DFT results

Within rev-vdW-DF2, the gas-to-solid reaction forming one W(s) from WBr5(g) and 5/2 CH3CH(CH3)OH(g), with 5/2 CH3C(CH3)O(g) and 5 HBr(g) as by-products (remark: this method missed its lab check, putting depositions too far uphill) is found to have an electronic reaction energy ΔEr of 2.75 eV, a reaction free energy ΔG(T = 200 °C, pi = 1 bar for each gas) of -0.72 eV, a reaction free energy ΔG(T = 300 °C, pi = 1 bar for each gas) of -1.30 eV and a reaction free energy ΔG(T = 400 °C, pi = 1 bar for each gas) of -1.89 eV. Within r2SCAN+rVV10//rev-vdW-DF2, the reaction Ni(iPr-dad)2(g) + 10 CH3CH2OH(g) → Ni(s) + 10 CH2CHOH(g) + 4 HCN(g) + 12 CH4(g) (iPr-dad: 1,4-diisopropyl-1,4-diazabutadiene) (remark: this method missed its lab check, putting depositions too far uphill) is found to have an electronic reaction energy ΔEr of 10.80 eV, a reaction free energy ΔG(T = 200 °C, pi = 1 bar for each gas) of -1.80 eV, a reaction free energy ΔG(T = 300 °C, pi = 1 bar for each gas) of -4.07 eV and a reaction free energy ΔG(T = 400 °C, pi = 1 bar for each gas) of -6.33 eV. Within optB88-vdW//rev-vdW-DF2, the reaction Rh(CH2CHCH2)(CO)2(g) + 8 H2O(g) → Rh(s) + 5 CO2(g) + 21/2 H2(g) (remark: this method missed its lab check, putting depositions too far uphill) is found to have an electronic reaction energy ΔEr of 1.92 eV, a reaction free energy ΔG(T = 200 °C, pi = 1 bar for each gas) of -2.89 eV, a reaction free energy ΔG(T = 300 °C, pi = 1 bar for each gas) of -3.51 eV and a reaction free energy ΔG(T = 400 °C, pi = 1 bar for each gas) of -4.17 eV. the reaction Ir(hfac)(CO)2(g) + 3/4 AlH3(N(CH3)3)(g) → Ir(s) + 3/4 AlH2(hfac)(g) + 1/2 CF3CHO(g) + 3/4 N(CH3)3(g) + 1/8 C2H4(g) + 2 CO(g) (hfac: hexafluoroacetylacetonate) was studied in r2SCAN+rVV10//rev-vdW-DF2 (remark: this method missed its lab check, putting depositions too far uphill), where its electronic reaction energy ΔEr equals 0.75 eV, its reaction free energy ΔG(T = 200 °C, pi = 1 bar for each gas) equals -1.16 eV, its reaction free energy ΔG(T = 300 °C, pi = 1 bar for each gas) equals -1.52 eV and its reaction free energy ΔG(T = 400 °C, pi = 1 bar for each gas) equals -1.89 eV. the reaction 2 Ni(dmap)2(g) + 9/2 [AlH(CH3)2]2(g) → Ni2Al3(s) + 6 Al(CH3)3(g) + 4 CH3N(CH3)CH2C(CH3)O(g) + 13/2 H2(g) (dmap: 1-dimethylamino-2-propoxide) was studied in rev-vdW-DF2 (remark: this method missed its lab check, putting depositions too far uphill), where its electronic reaction energy ΔEr equals 1.83 eV, its reaction free energy ΔG(T = 200 °C, pi = 1 bar for each gas) equals -6.92 eV, its reaction free energy ΔG(T = 300 °C, pi = 1 bar for each gas) equals -8.53 eV and its reaction free energy ΔG(T = 400 °C, pi = 1 bar for each gas) equals -10.14 eV. the reaction of Mo(C6H6)2 gas with 24 H2O gas to form solid molybdenum, 12 CO2(g) and 30 H2(g) was studied in r2SCAN+rVV10//rev-vdW-DF2 (remark: this method missed its lab check, putting depositions too far uphill), where its electronic reaction energy ΔEr equals 11.90 eV, its reaction free energy ΔG(T = 200 °C, pi = 1 bar for each gas) equals -1.93 eV, its reaction free energy ΔG(T = 300 °C, pi = 1 bar for each gas) equals -3.73 eV and its reaction free energy ΔG(T = 400 °C, pi = 1 bar for each gas) equals -5.61 eV. the reaction Ni(CH2CHCH2)2(g) + SiH2I2(g) → NiSi(s) + 3 C2H2(g) + 3 H2(g) + I2(g) was studied in r2SCAN+rVV10//rev-vdW-DF2 (remark: this method missed its lab check, putting depositions too far uphill), where its electronic reaction energy ΔEr equals 7.01 eV, its reaction free energy ΔG(T = 200 °C, pi = 1 bar for each gas) equals 3.18 eV, its reaction free energy ΔG(T = 300 °C, pi = 1 bar for each gas) equals 2.52 eV and its reaction free energy ΔG(T = 400 °C, pi = 1 bar for each gas) equals 1.84 eV. the reaction 18/7 Mo5Si3(s) + MoH2Cp2(g) → 27/7 MoSi2(s) + 10 MoC(s) + 6 H2(g) was studied in rev-vdW-DF2 (remark: this method missed its lab check, putting depositions too far uphill), where its electronic reaction energy ΔEr equals -3.49 eV, its reaction free energy ΔG(T = 200 °C, pi = 1 bar for each gas) equals -6.98 eV, its reaction free energy ΔG(T = 300 °C, pi = 1 bar for each gas) equals -7.43 eV and its reaction free energy ΔG(T = 400 °C, pi = 1 bar for each gas) equals -7.90 eV. Within r2SCAN+rVV10//rev-vdW-DF2, the reaction TiCpCl3(g) + 7/2 SiH3CH3(g) → TiSi2(s) + 3/2 SiCl2(g) + 17/4 C2H2(g) + 35/4 H2(g) (remark: this method missed its lab check, putting depositions too far uphill) is found to have an electronic reaction energy ΔEr of 16.49 eV, a reaction free energy ΔG(T = 200 °C, pi = 1 bar for each gas) of 9.07 eV, a reaction free energy ΔG(T = 300 °C, pi = 1 bar for each gas) of 7.79 eV and a reaction free energy ΔG(T = 400 °C, pi = 1 bar for each gas) of 6.48 eV. Within optB88-vdW//rev-vdW-DF2, the reaction ZrF4(g) + 4/3 Si3H8(g) → ZrSi2(s) + 2 SiF2(g) + 16/3 H2(g) (remark: this method missed its lab check, putting depositions too far uphill) is found to have an electronic reaction energy ΔEr of 1.93 eV, a reaction free energy ΔG(T = 200 °C, pi = 1 bar for each gas) of -0.92 eV, a reaction free energy ΔG(T = 300 °C, pi = 1 bar for each gas) of -1.45 eV and a reaction free energy ΔG(T = 400 °C, pi = 1 bar for each gas) of -1.98 eV. the reaction 1/2 [Al(N(CH3)2)3]2(g) + 1/2 [Cu(Me-amd)]2(g) → Cu(s) + Al(N(CH3)2)2(Me-amd)(g) + CH3NCH2(g) + 1/2 H2(g) (Me-amd: N,N'-dimethylacetamidinate) was studied in optB88-vdW//rev-vdW-DF2 (remark: this method missed its lab check, putting depositions too far uphill), where its electronic reaction energy ΔEr equals 0.63 eV, its reaction free energy ΔG(T = 200 °C, pi = 1 bar for each gas) equals -0.92 eV, its reaction free energy ΔG(T = 300 °C, pi = 1 bar for each gas) equals -1.20 eV and its reaction free energy ΔG(T = 400 °C, pi = 1 bar for each gas) equals -1.48 eV. the reaction 1/2 [ScI3]2(g) + 5/2 SiH3CH3(g) → ScSi(s) + 3/2 SiI2(g) + 5/2 H2(g) + 5/2 CH4(g) was studied in RPBE//rev-vdW-DF2 (remark: this method missed its lab check, putting depositions too far uphill), where its electronic reaction energy ΔEr equals 2.35 eV, its reaction free energy ΔG(T = 200 °C, pi = 1 bar for each gas) equals 0.37 eV, its reaction free energy ΔG(T = 300 °C, pi = 1 bar for each gas) equals -0.03 eV and its reaction free energy ΔG(T = 400 °C, pi = 1 bar for each gas) equals -0.43 eV. Within r2SCAN+rVV10//rev-vdW-DF2, the reaction 22 TiSi(s) + Ti(CH3)2Cp2(g) → 11 TiSi2(s) + 12 TiC(s) + 8 H2(g) (remark: this method missed its lab check, putting depositions too far uphill) is found to have an electronic reaction energy ΔEr of -5.43 eV, a reaction free energy ΔG(T = 200 °C, pi = 1 bar for each gas) of -11.16 eV, a reaction free energy ΔG(T = 300 °C, pi = 1 bar for each gas) of -11.96 eV and a reaction free energy ΔG(T = 400 °C, pi = 1 bar for each gas) of -12.76 eV. Within RPBE//rev-vdW-DF2, the reaction 2 Co(EtCp)2(g) + SiHCl3(g) → Co2Si(s) + 11/3 cyclo[C(CHCH3)CHCHCHCH](g) + 7/6 C2H4(g) + 3 HCl(g) (remark: this method missed its lab check, putting depositions too far uphill) is found to have an electronic reaction energy ΔEr of 3.77 eV, a reaction free energy ΔG(T = 200 °C, pi = 1 bar for each gas) of -0.31 eV, a reaction free energy ΔG(T = 300 °C, pi = 1 bar for each gas) of -1.07 eV and a reaction free energy ΔG(T = 400 °C, pi = 1 bar for each gas) of -1.82 eV. Within optB88-vdW//rev-vdW-DF2, the reaction Ti(N(CH3)2)3Cp(g) + NH3(g) → TiN(s) + CpH(g) + HN(CH3)2(g) + 2 CH3NCH2(g) + 3/2 H2(g) (remark: this method missed its lab check, putting depositions too far uphill) is found to have an electronic reaction energy ΔEr of 1.81 eV, a reaction free energy ΔG(T = 200 °C, pi = 1 bar for each gas) of -1.12 eV, a reaction free energy ΔG(T = 300 °C, pi = 1 bar for each gas) of -1.63 eV and a reaction free energy ΔG(T = 400 °C, pi = 1 bar for each gas) of -2.13 eV. Within optB88-vdW//rev-vdW-DF2, the reaction Ru(C6H6)(tmm)(g) + 10 HCHO(g) → Ru(s) + 5 C2H2(g) + 10 CO(g) + 11 H2(g) (tmm: trimethylenemethane) (remark: this method missed its lab check, putting depositions too far uphill) is found to have an electronic reaction energy ΔEr of 13.63 eV, a reaction free energy ΔG(T = 200 °C, pi = 1 bar for each gas) of 1.40 eV, a reaction free energy ΔG(T = 300 °C, pi = 1 bar for each gas) of -0.66 eV and a reaction free energy ΔG(T = 400 °C, pi = 1 bar for each gas) of -2.74 eV. the reaction 5 Ni2Al3(s) + Ni(iPr-dad)2(g) → 11 NiAl(s) + 4 AlN(s) + 8 C(s) + 8 CH4(g) (iPr-dad: 1,4-diisopropyl-1,4-diazabutadiene) was studied in RPBE//rev-vdW-DF2 (remark: this method missed its lab check, putting depositions too far uphill), where its electronic reaction energy ΔEr equals -14.79 eV, its reaction free energy ΔG(T = 200 °C, pi = 1 bar for each gas) equals -19.79 eV, its reaction free energy ΔG(T = 300 °C, pi = 1 bar for each gas) equals -20.68 eV and its reaction free energy ΔG(T = 400 °C, pi = 1 bar for each gas) equals -21.55 eV. Within r2SCAN+rVV10//rev-vdW-DF2, the reaction Pt(acac)2(g) + 19/2 O2(g) → Pt(s) + 6 CO2(g) + 4 CO(g) + 7 H2O(g) (acac: acetylacetonate) (remark: this method missed its lab check, putting depositions too far uphill) is found to have an electronic reaction energy ΔEr of -34.71 eV, a reaction free energy ΔG(T = 200 °C, pi = 1 bar for each gas) of -39.42 eV, a reaction free energy ΔG(T = 300 °C, pi = 1 bar for each gas) of -40.37 eV and a reaction free energy ΔG(T = 400 °C, pi = 1 bar for each gas) of -41.31 eV. the reaction 5 MoH2Cp2(g) + 9 SiH2Cl2(g) → Mo5Si3(s) + 10 CpH(g) + 6 SiHCl3(g) + 6 H2(g) was studied in r2SCAN+rVV10//rev-vdW-DF2 (remark: this method missed its lab check, putting depositions too far uphill), where its electronic reaction energy ΔEr equals -2.33 eV, its reaction free energy ΔG(T = 200 °C, pi = 1 bar for each gas) equals -7.54 eV, its reaction free energy ΔG(T = 300 °C, pi = 1 bar for each gas) equals -8.65 eV and its reaction free energy ΔG(T = 400 °C, pi = 1 bar for each gas) equals -9.74 eV. Within r2SCAN+rVV10//rev-vdW-DF2, the net deposition reaction MoI4 (g) + 4⁄3 Si3H8 (g) -> MoSi2 (s) + 2 SiI2 (g) + 16⁄3 H2 (g) (remark: this method missed its lab check, putting depositions too far uphill) is found to have an electronic reaction energy ΔEr of -0.37 eV, a reaction free energy ΔG(T = 200 °C, pi = 1 bar for each gas) of -3.20 eV, a reaction free energy ΔG(T = 300 °C, pi = 1 bar for each gas) of -3.72 eV and a reaction free energy ΔG(T = 400 °C, pi = 1 bar for each gas) of -4.25 eV. Within rev-vdW-DF2, the reaction Co(tmeda)Cl2(g) + 2/3 NH3(g) → Co(s) + CH3N(CH3)CHCHN(CH3)CH3(g) + H2(g) + 1/3 N2(g) + 2 HCl(g) (tmeda: tetramethylethylenediamine) (remark: this method missed its lab check, putting depositions too far uphill) is found to have an electronic reaction energy ΔEr of 2.21 eV, a reaction free energy ΔG(T = 200 °C, pi = 1 bar for each gas) of -0.03 eV, a reaction free energy ΔG(T = 300 °C, pi = 1 bar for each gas) of -0.40 eV and a reaction free energy ΔG(T = 400 °C, pi = 1 bar for each gas) of -0.76 eV. the reaction Zr(CH3O)(MeCp)2(CH3)(g) + 3 Al(CH3)3(g) → ZrAl3(s) + 7/3 cyclo[C(CH2)CHCHCHCH](g) + CO(g) + 1/2 H2(g) + 8 CH4(g) was studied in RPBE//rev-vdW-DF2 (remark: this method missed its lab check, putting depositions too far uphill), where its electronic reaction energy ΔEr equals 0.61 eV, its reaction free energy ΔG(T = 200 °C, pi = 1 bar for each gas) equals -3.70 eV, its reaction free energy ΔG(T = 300 °C, pi = 1 bar for each gas) equals -4.53 eV and its reaction free energy ΔG(T = 400 °C, pi = 1 bar for each gas) equals -5.33 eV. the reaction TiBr4(g) + 3 SiH3N(CH3)2(g) → TiSi(s) + 3 HN(CH3)2(g) + 2 SiBr2(g) + 3 H2(g) was studied in r2SCAN+rVV10//rev-vdW-DF2 (remark: this method missed its lab check, putting depositions too far uphill), where its electronic reaction energy ΔEr equals 4.23 eV, its reaction free energy ΔG(T = 200 °C, pi = 1 bar for each gas) equals 1.81 eV, its reaction free energy ΔG(T = 300 °C, pi = 1 bar for each gas) equals 1.31 eV and its reaction free energy ΔG(T = 400 °C, pi = 1 bar for each gas) equals 0.81 eV. Within rev-vdW-DF2, the reaction Ta((CH3)3CN)(N(CH3)2)3(g) + 2 SiH2Cl2(g) → TaSi2(s) + CH3C(CH2)CH3(g) + 2 CH3NCH2(g) + 2 HCN(g) + 7/2 H2(g) + 4 HCl(g) (remark: this method missed its lab check, putting depositions too far uphill) is found to have an electronic reaction energy ΔEr of 9.56 eV, a reaction free energy ΔG(T = 200 °C, pi = 1 bar for each gas) of 2.13 eV, a reaction free energy ΔG(T = 300 °C, pi = 1 bar for each gas) of 0.83 eV and a reaction free energy ΔG(T = 400 °C, pi = 1 bar for each gas) of -0.49 eV. the reaction Hf(N(CH3)2)4(g) + SiH3Cl(g) → HfSi(s) + 4 CH3NCH2(g) + 3 H2(g) + HCl(g) was studied in optB88-vdW//rev-vdW-DF2 (remark: this method missed its lab check, putting depositions too far uphill), where its electronic reaction energy ΔEr equals 5.97 eV, its reaction free energy ΔG(T = 200 °C, pi = 1 bar for each gas) equals 1.45 eV, its reaction free energy ΔG(T = 300 °C, pi = 1 bar for each gas) equals 0.65 eV and its reaction free energy ΔG(T = 400 °C, pi = 1 bar for each gas) equals -0.15 eV. Within optB88-vdW//rev-vdW-DF2, the reaction 1/2 [Cu(Me-amd)]2(g) + 7/2 [AlH(CH3)2]2(g) → CuAl2(s) + Al(Me-amd)(CH3)2(g) + 4 Al(CH3)3(g) + 7/2 H2(g) (Me-amd: N,N'-dimethylacetamidinate) (remark: this method missed its lab check, putting depositions too far uphill) is found to have an electronic reaction energy ΔEr of 0.18 eV, a reaction free energy ΔG(T = 200 °C, pi = 1 bar for each gas) of -3.16 eV, a reaction free energy ΔG(T = 300 °C, pi = 1 bar for each gas) of -3.80 eV and a reaction free energy ΔG(T = 400 °C, pi = 1 bar for each gas) of -4.44 eV. the reaction Mo2N(s) + NH3(g) → 2 MoN(s) + 3/2 H2(g) was studied in rev-vdW-DF2 (remark: not checked against measurements), where its electronic reaction energy ΔEr equals -0.30 eV, its reaction free energy ΔG(T = 200 °C, pi = 1 bar for each gas) equals -0.66 eV, its reaction free energy ΔG(T = 300 °C, pi = 1 bar for each gas) equals -0.67 eV and its reaction free energy ΔG(T = 400 °C, pi = 1 bar for each gas) equals -0.69 eV. Within RPBE//rev-vdW-DF2, the reaction 3/2 [Cu(iPr-amd)]2(g) + 4 Al(CH3)3(g) → Cu3Al(s) + 3 Al(iPr-amd)(CH3)2(g) + 3 C2H4(g) + 3 H2(g) (iPr-amd: N,N'-diisopropylacetamidinate) (remark: this method missed its lab check, putting depositions too far uphill) is found to have an electronic reaction energy ΔEr of -3.37 eV, a reaction free energy ΔG(T = 200 °C, pi = 1 bar for each gas) of -5.38 eV, a reaction free energy ΔG(T = 300 °C, pi = 1 bar for each gas) of -5.72 eV and a reaction free energy ΔG(T = 400 °C, pi = 1 bar for each gas) of -6.05 eV.